{"compound": "La,Ti-codoped polar orthorhombic (Pca2_1) HfO2 with La on 12.5% and Ti on 6.25% of the cation sites and compensating vacancies on 3.12% of the O sites", "system": "unstressed, one Hf26La4Ti2O62 special quasi-random structure, single-domain, long axis labelled 1, positive 3 along the polarization relative to the fluorite parent phase", "method": "DFT-LDA", "remark": "not checked against measurements; the polar phase is strongly distorted; functionals disagree widely", "thin-film piezoelectric coefficient d33,f along c, substrate-clamped [pm/V]": -1.43}
{"compound": "wz-AlN:Mg,Ti with 8.33% Mg and 8.33% Ti as percentages of all cation sites", "system": "(0001) growth plane, +3% biaxial strain, one quasi-random Al40Mg4Ti4N48 simulation cell, free of domain walls", "method": "r2SCAN meta-GGA", "remark": "the same calculation in r2SCAN+rVV10 missed its lab check", "substrate-clamped piezoelectric constant d33,f in the out-of-plane direction [pm/V]": 11.74}
{"compound": "Bi-substituted polar orthorhombic ZrO2 with Bi on 18.8% of cation sites and 4.69% of the O sites vacant to compensate it", "system": "unstressed, one Zr26Bi6O61 special quasi-random structure, single-domain, long axis labelled 1, positive 3 along the polarization relative to the fluorite parent phase", "method": "DFT (PBEsol)", "remark": "not checked against measurements; a more distorted form of the stress-free polar phase is lower", "thin-film piezoelectric coefficient d33,f along c, substrate-clamped [pm/V]": -4.33}
{"compound": "polar Pca2₁ phase of ZrO2 with 12.5 cat.% Ti", "system": "(001) thin film under 0% epitaxial strain, equal biaxial, one Zr28Ti4O64 SQS supercell, single-domain, Cartesian 1 along the longest lattice vector of the polar cell, 3 along +P with fluorite as the zero of polarization", "method": "r²SCAN+rVV10", "remark": "not checked against measurements", "substrate-clamped piezoelectric constant d33,f in the out-of-plane direction [pm/V]": -8.81}
{"compound": "polar Pca2₁ phase of HfO2 with 6.25 cat.% Ce", "system": "(001) thin film under -2% epitaxial strain, equal biaxial, one Hf30Ce2O64 SQS supercell, single-domain, Cartesian 1 along the longest lattice vector of the polar cell, 3 along +P with fluorite as the zero of polarization", "method": "DFT (PBEsol)", "remark": "not checked against measurements", "substrate-clamped piezoelectric constant d33,f in the out-of-plane direction [pm/V]": -2.05}
{"compound": "wz-GaN:Ca,Zr with 8.33% Ca and 8.33% Zr as percentages of all cation sites", "system": "(0001) growth plane, 0% biaxial strain, one quasi-random Ga40Ca4Zr4N48 simulation cell, free of domain walls", "method": "r2SCAN meta-GGA", "remark": "the same calculation in r2SCAN+rVV10 missed its lab check", "substrate-clamped piezoelectric constant d33,f in the out-of-plane direction [pm/V]": 3.65}
{"compound": "Cr-substituted polar orthorhombic Hf0.5Zr0.5O2 with Cr on 18.8% of cation sites and 4.69% of the O sites vacant to compensate it", "system": "unstressed, one Hf13Zr13Cr6O61 special quasi-random structure, single-domain, long axis labelled 1, positive 3 along the polarization relative to the fluorite parent phase", "method": "HSE06 hybrid DFT", "remark": "not checked against measurements", "thin-film piezoelectric coefficient d33,f along c, substrate-clamped [pm/V]": -8.24}
{"compound": "polar orthorhombic (Pca21) HfO2 with Sc on 12.5% of the cation sites and compensating vacancies on 3.12% of the O sites", "system": "(111) film at 0% biaxial strain, one quasi-random Hf28Sc4O62 cell, single domain, axis 1 the long one and 3 along the polarization as counted from fluorite", "method": "r²SCAN+rVV10", "remark": "not checked against measurements", "substrate-clamped piezoelectric constant d33,f in the out-of-plane direction [pm/V]": -1.83}
{"compound": "Mg-substituted polar orthorhombic HfO2 with Mg on 3.12% of cation sites and 1.56% of the O sites vacant to compensate it", "system": "(111) thin film under -3% epitaxial strain, equal biaxial, one Hf31MgO63 SQS supercell, single-domain, Cartesian 1 along the longest lattice vector of the polar cell, 3 along +P with fluorite as the zero of polarization", "method": "DFT-LDA", "remark": "not checked against measurements", "substrate-clamped piezoelectric constant d33,f in the out-of-plane direction [pm/V]": -2.94}
{"compound": "wz-GaN with a cation-site La concentration of 8.33%", "system": "(0001) growth plane, +3% biaxial strain, one quasi-random Ga44La4N48 simulation cell, free of domain walls", "method": "DFT-LDA", "remark": "the same calculation in r2SCAN+rVV10 missed its lab check", "substrate-clamped piezoelectric constant d33,f in the out-of-plane direction [pm/V]": 4.54}
{"compound": "polar Pca2₁ phase of Hf0.5Zr0.5O2 with 6.25 cat.% Sn", "system": "(001) thin film under -2% epitaxial strain, equal biaxial, one Hf15Zr15Sn2O64 SQS supercell, single-domain, Cartesian 1 along the longest lattice vector of the polar cell, 3 along +P with fluorite as the zero of polarization", "method": "DFT-LDA", "remark": "not checked against measurements", "substrate-clamped piezoelectric constant d33,f in the out-of-plane direction [pm/V]": -2.70}
{"compound": "Ca-substituted polar orthorhombic ZrO2 with Ca on 3.12% of cation sites and 1.56% of the O sites vacant to compensate it", "system": "(001) thin film under -1% epitaxial strain, equal biaxial, one Zr31CaO63 SQS supercell, single-domain, Cartesian 1 along the longest lattice vector of the polar cell, 3 along +P with fluorite as the zero of polarization", "method": "DFT (PBEsol)", "remark": "not checked against measurements", "substrate-clamped piezoelectric constant d33,f in the out-of-plane direction [pm/V]": -2.89}
{"compound": "wz-AlN:Ca,Si with 8.33% Ca and 8.33% Si as percentages of all cation sites", "system": "(0001) growth plane, -2% biaxial strain, one quasi-random Al40Ca4Si4N48 simulation cell, free of domain walls", "method": "DFT-LDA", "remark": "the same calculation in r2SCAN+rVV10 missed its lab check", "substrate-clamped piezoelectric constant d33,f in the out-of-plane direction [pm/V]": 3.41}
{"compound": "polar orthorhombic (Pca21) HfO2 with Ca on 3.12% of the cation sites and compensating vacancies on 1.56% of the O sites", "system": "(001) film at -2% biaxial strain, one quasi-random Hf31CaO63 cell, single domain, axis 1 the long one and 3 along the polarization as counted from fluorite", "method": "r2SCAN meta-GGA", "remark": "not checked against measurements", "substrate-clamped piezoelectric constant d33,f in the out-of-plane direction [pm/V]": -1.35}
{"compound": "La-substituted polar orthorhombic ZrO2 with La on 6.25% of cation sites and 1.56% of the O sites vacant to compensate it", "system": "(001) thin film under -3% epitaxial strain, equal biaxial, one Zr30La2O63 SQS supercell, single-domain, Cartesian 1 along the longest lattice vector of the polar cell, 3 along +P with fluorite as the zero of polarization", "method": "r²SCAN+rVV10", "remark": "not checked against measurements; functionals disagree widely", "substrate-clamped piezoelectric constant d33,f in the out-of-plane direction [pm/V]": -1.44}
{"compound": "Sr-substituted polar orthorhombic ZrO2 with Sr on 6.25% of cation sites and 3.12% of the O sites vacant to compensate it", "system": "(001) thin film under +2% epitaxial strain, equal biaxial, one Zr30Sr2O62 SQS supercell, single-domain, Cartesian 1 along the longest lattice vector of the polar cell, 3 along +P with fluorite as the zero of polarization", "method": "DFT (PBEsol)", "remark": "not checked against measurements", "substrate-clamped piezoelectric constant d33,f in the out-of-plane direction [pm/V]": -6.69}